DFT results

LiMgH3 in R3c / r²SCAN, of the electrons alone, at long wavelengths / RI 1.899 / optical anisotropy Δn 0.011
Na2HfF6 in C2/c / r²SCAN, of the electrons alone, at long wavelengths / RI 1.473 / optical anisotropy Δn 0.035
cubic BaSnO3 in Pm-3m / r²SCAN, of the electrons alone, at long wavelengths / RI 2.085 / optical anisotropy Δn 0.000 [observed: refractive index = 2.07 (single crystal, at 800 nm, melt-grown, ellipsometry)]
Al(HF2)F2 in Cccm / r²SCAN, of the electrons alone, at long wavelengths / RI 1.368 / optical anisotropy Δn 0.029
HgZn(SeCN)4 in I-4 / r²SCAN, of the electrons alone, at long wavelengths / RI 1.903 / optical anisotropy Δn 0.118
CaZrF6 in P42/m / r²SCAN, of the electrons alone, at long wavelengths / RI 1.558 / optical anisotropy Δn 0.016
Sr2SiSeS3 in P21 / r²SCAN, of the electrons alone, at long wavelengths / RI 2.104 / optical anisotropy Δn 0.024
LiCa4B3N6 in Im-3m / r²SCAN, of the electrons alone, at long wavelengths / RI 2.024 / optical anisotropy Δn 0.000
Nd2TiO2Se3 in Cmcm / r²SCAN, of the electrons alone, at long wavelengths / RI 3.009 / optical anisotropy Δn 0.660
Na2TeO4 in Cmmm / r²SCAN, of the electrons alone, at long wavelengths / RI 1.629 / optical anisotropy Δn 0.304
BiAl(BO3)2 in R-3c / r²SCAN, of the electrons alone, at long wavelengths / RI 1.977 / optical anisotropy Δn 0.095
Rb2UTiO6 in R3m / r²SCAN, of the electrons alone, at long wavelengths / RI 2.394 / optical anisotropy Δn 0.023
CaMgZr2N4 in P2/m / r²SCAN, of the electrons alone, at long wavelengths / RI 2.851 / optical anisotropy Δn 0.354
PbLa2S4 in I-42d / r²SCAN, of the electrons alone, at long wavelengths / RI 2.880 / optical anisotropy Δn 0.048
CaLu2O4 in Pnma / r²SCAN, of the electrons alone, at long wavelengths / RI 2.001 / optical anisotropy Δn 0.061
CuSeCN in P63mc / r²SCAN, of the electrons alone / RI 2.133 / optical anisotropy Δn 0.437